Crystal & Space group & Theory & Result \\
\hline
orthorhombic PbCsBr$_{3}$ & Pnma, No. 62 & r²SCAN+rVV10 & mean phonon frequency (Cs) 47 cm-1; mean phonon frequency (Pb) 67 cm-1; mean phonon frequency (Br) 74 cm-1 \\
Ba2Ca2Sb2O & I4/mmm & r²SCAN+rVV10 & mean phonon frequency (Ba) 85 cm-1; mean phonon frequency (Ca) 179 cm-1; mean phonon frequency (Sb) 99 cm-1; mean phonon frequency (O) 265 cm-1 \\
Ga$_{3}$ScN$_{4}$ & Cm, No. 8 & r²SCAN & mean phonon frequency (Sc) 311 cm-1; mean phonon frequency (Ga) 228 cm-1; mean phonon frequency (N) 558 cm-1 \\
Ba2CaC6O6N6 & R-3 & r²SCAN & mean phonon frequency (Ba) 94 cm-1; mean phonon frequency (Ca) 218 cm-1; mean phonon frequency (C) 981 cm-1; mean phonon frequency (O) 508 cm-1; mean phonon frequency (N) 705 cm-1 \\
Zr2TiO6 & P42/mnm & r²SCAN & mean phonon frequency (Zr) 204 cm-1; mean phonon frequency (Ti) 276 cm-1; mean phonon frequency (O) 421 cm-1 \\
LiC$_{5}$H$_{3}$O$_{4}$N$_{2}$·H$_{2}$O & P1, No. 1 & r²SCAN+rVV10 & mean phonon frequency (Li) 442 cm-1; mean phonon frequency (C) 941 cm-1; mean phonon frequency (O) 477 cm-1; mean phonon frequency (N) 777 cm-1; mean phonon frequency (H) 1701 cm-1 \\
monoclinic ordered AgTe0.5Se0.5S & Cc, monoclinic & r²SCAN+rVV10 & mean phonon frequency (Ag) 67 cm-1; mean phonon frequency (Te) 123 cm-1; mean phonon frequency (Se) 134 cm-1; mean phonon frequency (S) 216 cm-1 \\
perovskite MnGdO$_{3}$ & - & r²SCAN+U & mean phonon frequency (Gd) 131 cm-1; mean phonon frequency (Mn) 285 cm-1; mean phonon frequency (O) 405 cm-1 \\
NH$_{4}$VO(PO$_{4}$)·H$_{2}$O & P2$_{1}$, No. 4 & r²SCAN+U+rVV10 & mean phonon frequency (N) 632 cm-1; mean phonon frequency (H) 1712 cm-1; mean phonon frequency (V) 346 cm-1; mean phonon frequency (P) 631 cm-1; mean phonon frequency (O) 482 cm-1 \\
ζ-V2O5 & C2/m & r²SCAN & mean phonon frequency (V) 356 cm-1; mean phonon frequency (O) 448 cm-1 \\
Sn$_{2}$ZnCdCu$_{4}$S$_{8}$ & P$\bar{4}$2m, No. 111 & r²SCAN & mean phonon frequency (Cu) 111 cm-1; mean phonon frequency (Cd) 101 cm-1; mean phonon frequency (Zn) 137 cm-1; mean phonon frequency (Sn) 140 cm-1; mean phonon frequency (S) 262 cm-1 \\
Pb$_{2}$NaRbAs$_{2}$ & P3m1, No. 156 & r²SCAN+rVV10 & mean phonon frequency (Rb) 75 cm-1; mean phonon frequency (Na) 133 cm-1; mean phonon frequency (Pb) 72 cm-1; mean phonon frequency (As) 139 cm-1 \\
kieserite-type CoSeO4·H2O & - & r²SCAN+U & mean phonon frequency (Co) 201 cm-1; mean phonon frequency (H) 1702 cm-1; mean phonon frequency (Se) 339 cm-1; mean phonon frequency (O) 449 cm-1 \\
AlAgSeS & Cc, No. 9 & r²SCAN & mean phonon frequency (Ag) 69 cm-1; mean phonon frequency (Al) 318 cm-1; mean phonon frequency (Se) 152 cm-1; mean phonon frequency (S) 260 cm-1 \\
MgP2 & Cmce & r²SCAN & mean phonon frequency (Mg) 208 cm-1; mean phonon frequency (P) 278 cm-1 \\
In$_{2}$AgAsS$_{2}$ & I$\bar{4}$m2, No. 119 & r²SCAN+rVV10 & mean phonon frequency (Ag) 67 cm-1; mean phonon frequency (In) 121 cm-1; mean phonon frequency (As) 182 cm-1; mean phonon frequency (S) 240 cm-1 \\